MS1 run on Rb2LiCrBr6 (P-3m1), (10-10) surface, 18.9 Å film finished: conduction band minimum below the vacuum level = 3.35 eV
DFT (PBEsol) run on (100) Na2UO4 surface (Pbam), slab thickness = 8.5 Å finished: conduction band minimum below the vacuum level = 4.06 eV
HISS run on In3GaSe3S (Pmc21), sheet, 1 layer (remark: doubtful) finished: conduction band minimum below the vacuum level = 4.06 eV
r2SCAN+D3(BJ) run on InAl2NAs2 (Cm), (010) surface, 7.5 Å film finished: conduction band minimum below the vacuum level = 3.73 eV
vdW-DF2 run on (11-20) CsPbTlBr6 surface (P312), slab thickness = 15.1 Å finished: conduction band minimum below the vacuum level = 5.57 eV
HSE06 hybrid DFT run on Zn4SSe2Te (R3m), (11-20) surface, 8.0 Å film finished: conduction band minimum below the vacuum level = 3.35 eV
HSE06 hybrid DFT run on (100) Pb2CdS3 surface (Imm2), slab thickness = 10.6 Å finished: conduction band minimum below the vacuum level = 3.98 eV
HSE06 hybrid DFT run on (100) Zn5SSe2Te2 surface (I-4m2), slab thickness = 4.1 Å finished: conduction band minimum below the vacuum level = 3.04 eV